First-principles data

pilsenite (Bi4Te3) (space group R-3m) was studied in r2SCAN+rVV10, where its hyperbolic bandwidth equals 0.00 eV, its C* value in CIELAB colour space equals 3, its CIE L* equals 88, its a* value equals -3, its CIE b* equals -2 and its integrated solar absorptance A_sol of an optically flat surface equals 34 %.

Within r²SCAN, Lu2NiSn6 (space group Cmmm) is found to have a hyperbolic bandwidth of 0.00 eV, a C* value in CIELAB colour space of 3, a CIE L* of 81, an a* value of 1, a CIE b* of 3 and a minimum plasma energy over polarizations of 2.99 eV.

Within r²SCAN, ScPtP (space group Pnma) is found to have a hyperbolic bandwidth of 0.00 eV, a C* value in CIELAB colour space of 2, a CIE L* of 76, an a* value of -1, a CIE b* of 1 and an integrated solar absorptance A_sol of an optically flat surface of 52 %.

Within r²SCAN, Pt3Ga7 (space group Im-3m) is found to have a hyperbolic bandwidth of 0.00 eV, a C* value in CIELAB colour space of 5, a CIE L* of 79, an a* value of -2, a CIE b* of 5 and a minimum plasma energy over polarizations of 4.98 eV.

Y2Ni2Ga7Ge (space group I4mm) was studied in r²SCAN, where its hyperbolic bandwidth equals 0.00 eV, its C* value in CIELAB colour space equals 3, its CIE L* equals 82, its a* value equals -2, its CIE b* equals 3 and its minimum plasma energy over polarizations equals 2.18 eV.

Within r²SCAN, Pt4Zn3Ge5 (space group P-43m) is found to have a hyperbolic bandwidth of 0.00 eV, a minimum plasma energy over polarizations of 5.52 eV and a reflectivity difference ΔR between polarisations at λ = 633 nm of 0 points.

Within r2SCAN+rVV10, SrAu4Zn (space group Cmmm) is found to have a hyperbolic bandwidth of 0.00 eV, a C* value in CIELAB colour space of 15, a CIE L* of 88, an a* value of -1, a CIE b* of 15 and a minimum plasma energy over polarizations of 5.06 eV.

Within r2SCAN+rVV10, K2BaHgBi2 (space group Pmc2_1) is found to have a hyperbolic bandwidth of 0.00 eV, a C* value in CIELAB colour space of 3, a CIE L* of 69, an a* value of 1, a CIE b* of 2 and an integrated solar absorptance A_sol of an optically flat surface of 61 %.

1T-niobium ditelluride was studied in r2SCAN+rVV10, where its hyperbolic bandwidth equals 0.00 eV, its C* value in CIELAB colour space equals 5, its CIE L* equals 66, its a* value equals 4, its CIE b* equals 2 and its minimum plasma energy over polarizations equals 2.48 eV.

Within r²SCAN, LuPtP (space group P-6m2) is found to have a hyperbolic bandwidth of 0.00 eV, a C* value in CIELAB colour space of 6, a CIE L* of 72, an a* value of 1, a CIE b* of 6 and a minimum plasma energy over polarizations of 4.55 eV.

Within r²SCAN, LiZnGa (space group P6_3/mmc) is found to have a hyperbolic bandwidth of 0.00 eV, a C* value in CIELAB colour space of 3, a CIE L* of 85, an a* value of 1, a CIE b* of -2 and a minimum plasma energy over polarizations of 6.39 eV.

LiMgIn (space group I4mm) was studied in r²SCAN, where its hyperbolic bandwidth equals 0.40 eV, its C* value in CIELAB colour space equals 7, its CIE L* equals 87, its a* value equals -1, its CIE b* equals -7 and its minimum plasma energy over polarizations equals 2.67 eV.

Within r2SCAN+rVV10, Y4Ga2Te3 (space group P-3m1) is found to have a hyperbolic bandwidth of 0.00 eV, a C* value in CIELAB colour space of 3, a CIE L* of 67, an a* value of 2, a CIE b* of 3 and a minimum plasma energy over polarizations of 2.63 eV.

Within r²SCAN, BaCd2Sn2 (space group I4/mmm) is found to have a hyperbolic bandwidth of 0.27 eV, a C* value in CIELAB colour space of 0.00, a CIE L* of 79, an a* value of 0.00, a CIE b* of 0.00 and a minimum plasma energy over polarizations of 2.80 eV.

Within r2SCAN+rVV10, Sn5Sb4Te3 (space group P3m1) is found to have a hyperbolic bandwidth of 0.00 eV, a C* value in CIELAB colour space of 2, a CIE L* of 90, an a* value of -1, a CIE b* of -2 and a minimum plasma energy over polarizations of 4.05 eV.

Within r²SCAN, SrTl4 (space group I4/m) is found to have a hyperbolic bandwidth of 0.00 eV, a C* value in CIELAB colour space of 4, a CIE L* of 87, an a* value of 1, a CIE b* of -4 and a minimum plasma energy over polarizations of 5.16 eV.

Within r²SCAN, Mg2PdSb (space group Fm-3m) is found to have a hyperbolic bandwidth of 0.00 eV, a C* value in CIELAB colour space of 3, a CIE L* of 85, an a* value of 1, a CIE b* of 3 and a minimum plasma energy over polarizations of 6.87 eV.

Within r²SCAN, YMgPd2 (space group Fm-3m) is found to have a hyperbolic bandwidth of 0.00 eV, a C* value in CIELAB colour space of 21, a CIE L* of 77, an a* value of -4, a CIE b* of 21 and a minimum plasma energy over polarizations of 6.30 eV.

Within r²SCAN, hexagonal diplatinum silicide is found to have a hyperbolic bandwidth of 0.11 eV, a C* value in CIELAB colour space of 4, a CIE L* of 81, an a* value of -2, a CIE b* of 3 and a minimum plasma energy over polarizations of 3.66 eV.

Pd3Ag5Cd8 (space group Pm-3m) was studied in r²SCAN, where its hyperbolic bandwidth equals 0.00 eV, its minimum plasma energy over polarizations equals 8.17 eV, its reflectivity difference ΔR between polarisations at λ = 633 nm equals 0 points and its ωp,mid/ωp,max (principal values) equals 1.

Within r2SCAN+rVV10, YGaGe (space group I41md) is found to have a hyperbolic bandwidth of 0.00 eV, a C* value in CIELAB colour space of 6, a CIE L* of 78, an a* value of 0.00, a CIE b* of 6 and a minimum plasma energy over polarizations of 2.67 eV.

Hf3PdN (space group Cmcm) was studied in r2SCAN+rVV10, where its hyperbolic bandwidth equals 0.00 eV, its C* value in CIELAB colour space equals 5, its CIE L* equals 78, its a* value equals 0.00, its CIE b* equals 5 and its minimum plasma energy over polarizations equals 2.88 eV.

V2B3 (space group Cmcm) was studied in r²SCAN, where its hyperbolic bandwidth equals 0.00 eV, its C* value in CIELAB colour space equals 1, its CIE L* equals 77, its a* value equals 1, its CIE b* equals 1 and its minimum plasma energy over polarizations equals 4.10 eV.

Within r²SCAN, YMgIn (space group P-62m) is found to have a hyperbolic bandwidth of 0.00 eV, a C* value in CIELAB colour space of 6, a CIE L* of 82, an a* value of -4, a CIE b* of 5 and a minimum plasma energy over polarizations of 1.31 eV.